Computed values

formula & space group & functional & remark & result \\
\hline
Sr$_4$SbNTe & Cmcm, #63 & r²SCAN+rVV10 & - & highest phonon frequency 449 cm-1; mean phonon frequency 137 cm-1; Debye temperature of the mean phonon frequency 262 K; widest phonon gap 18 cm-1; zero point energy 25.4 meV/atom; isochoric specific heat at 298 K 0.271 J/(g K) \\
PtAgSbO$_6$ & P$\bar{3}$1c, #163 & r2SCAN & may be too low, without LO-TO splitting & highest phonon frequency 639 cm-1 \\
barium indium oxide & Pmm2, #25 & r2SCAN & - & highest phonon frequency 719 cm-1; highest longitudinal phonon frequency at gamma 713 cm-1; mean phonon frequency 248 cm-1; Debye temperature of the mean phonon frequency 475 K; widest phonon gap 35 cm-1; zero point energy 46.1 meV/atom \\
ordered Hg$_{0.5}$Zn$_{0.5}$S & Pmn2$_1$, #31 & r2SCAN & - & highest phonon frequency 326 cm-1; highest longitudinal phonon frequency at gamma 326 cm-1 \\
K2Sb4O11 & C2/m & r2SCAN & - & highest phonon frequency 856 cm-1; mean phonon frequency 365 cm-1; Debye temperature of the mean phonon frequency 701 K; widest phonon gap 0 cm-1; zero point energy 68.0 meV/atom; isochoric specific heat at 298 K 0.429 J/(g K) \\
IrFeZnO$_6$ & P$\bar{3}$1c, #163 & r²SCAN+U & may be too low, without LO-TO splitting & highest phonon frequency 702 cm-1 \\
titanium(IV) fluoride & Pnma, #62 & r²SCAN+rVV10 & - & highest phonon frequency 842 cm-1; highest longitudinal phonon frequency at gamma 842 cm-1; mean phonon frequency 314 cm-1; Debye temperature of the mean phonon frequency 602 K; widest phonon gap 22 cm-1; zero point energy 58.3 meV/atom \\
Tl$_2$P$_2$S$_6$ & Immm, #71 & r2SCAN & - & highest phonon frequency 669 cm-1; highest longitudinal phonon frequency at gamma 669 cm-1; mean phonon frequency 221 cm-1; Debye temperature of the mean phonon frequency 424 K; widest phonon gap 100 cm-1; zero point energy 41.1 meV/atom \\
sodium tellurate(IV) & P2$_1$/c, #14 & r2SCAN & - & highest phonon frequency 745 cm-1; highest longitudinal phonon frequency at gamma 745 cm-1; mean phonon frequency 284 cm-1; Debye temperature of the mean phonon frequency 545 K; widest phonon gap 220 cm-1; zero point energy 52.8 meV/atom \\
PtNa$_2$H$_6$ & Fm$\bar{3}$m, #225 & r2SCAN & - & highest phonon frequency 2169 cm-1; mean phonon frequency 813 cm-1; Debye temperature of the mean phonon frequency 1560 K; widest phonon gap 857 cm-1; zero point energy 151.2 meV/atom; isochoric specific heat at 298 K 0.457 J/(g K) \\
CdCl2-type NiCl2 & R-3m & r²SCAN+U+rVV10 & - & highest phonon frequency 304 cm-1; highest longitudinal phonon frequency at gamma 297 cm-1; mean phonon frequency 197 cm-1; Debye temperature of the mean phonon frequency 378 K; widest phonon gap 0 cm-1; zero point energy 36.6 meV/atom \\
PdZnF$_6$ & R$\bar{3}$, #148 & r2SCAN & - & highest phonon frequency 654 cm-1; highest longitudinal phonon frequency at gamma 646 cm-1; mean phonon frequency 301 cm-1; Debye temperature of the mean phonon frequency 578 K; widest phonon gap 178 cm-1; zero point energy 56.0 meV/atom \\
HfCaGe$_2$O$_7$ & C2, #5 & r2SCAN & - & highest phonon frequency 919 cm-1; highest longitudinal phonon frequency at gamma 919 cm-1 \\
MgGeTeO$_6$ & P$\bar{3}$1c, #163 & r2SCAN & - & highest phonon frequency 766 cm-1; highest longitudinal phonon frequency at gamma 766 cm-1; mean phonon frequency 427 cm-1; Debye temperature of the mean phonon frequency 820 K; widest phonon gap 19 cm-1; zero point energy 79.5 meV/atom \\
C$_{12}$H$_8$MnN$_{10}$ & P$\bar{1}$, #2 & r²SCAN+rVV10 & - & highest phonon frequency 3200 cm-1; mean phonon frequency 959 cm-1; Debye temperature of the mean phonon frequency 1839 K; widest phonon gap 871 cm-1; zero point energy 178.3 meV/atom; isochoric specific heat at 298 K 1.01 J/(g K) \\
zinc-blende beryllium monosulfide & - & r2SCAN & - & highest phonon frequency 674 cm-1; highest longitudinal phonon frequency at gamma 674 cm-1; mean phonon frequency 406 cm-1; Debye temperature of the mean phonon frequency 778 K; widest phonon gap 126 cm-1; zero point energy 75.5 meV/atom \\
SrN2 & I4/mmm & r2SCAN & may be too low, without LO-TO splitting & highest phonon frequency 1511 cm-1 \\
NH$_4$B$_3$O$_5$ & C2/c, #15 & r2SCAN & - & highest phonon frequency 3473 cm-1; highest longitudinal phonon frequency at gamma 3473 cm-1; mean phonon frequency 1013 cm-1; Debye temperature of the mean phonon frequency 1943 K; widest phonon gap 1370 cm-1; zero point energy 188.3 meV/atom \\
Cd$_2$MgO$_3$ & P$\bar{3}$m1, #164 & r2SCAN & - & highest phonon frequency 575 cm-1; highest longitudinal phonon frequency at gamma 573 cm-1; mean phonon frequency 273 cm-1; Debye temperature of the mean phonon frequency 524 K; widest phonon gap 0 cm-1; zero point energy 50.8 meV/atom \\
Mn$_2$SiP$_4$O$_{14}$ & C2/c, #15 & r²SCAN+U & - & highest phonon frequency 1310 cm-1; highest longitudinal phonon frequency at gamma 1310 cm-1; mean phonon frequency 522 cm-1; Debye temperature of the mean phonon frequency 1001 K; widest phonon gap 148 cm-1; zero point energy 97.1 meV/atom \\
SrMoF6 & P312 & r²SCAN+U & - & highest phonon frequency 647 cm-1; highest longitudinal phonon frequency at gamma 647 cm-1 \\
Ca$_3$P$_4$ & Fdd2, #43 & r2SCAN & - & highest phonon frequency 427 cm-1; highest longitudinal phonon frequency at gamma 427 cm-1; mean phonon frequency 214 cm-1; Debye temperature of the mean phonon frequency 410 K; widest phonon gap 74 cm-1; zero point energy 39.7 meV/atom \\
ZnCaSrF$_6$ & P$\bar{3}$1c, #163 & r2SCAN & - & highest phonon frequency 471 cm-1; highest longitudinal phonon frequency at gamma 471 cm-1 \\
SnMnNi$_2$O$_6$ & R3, #146 & r²SCAN+U & - & highest phonon frequency 704 cm-1; highest longitudinal phonon frequency at gamma 693 cm-1; mean phonon frequency 379 cm-1; Debye temperature of the mean phonon frequency 727 K; widest phonon gap 16 cm-1; zero point energy 70.5 meV/atom \\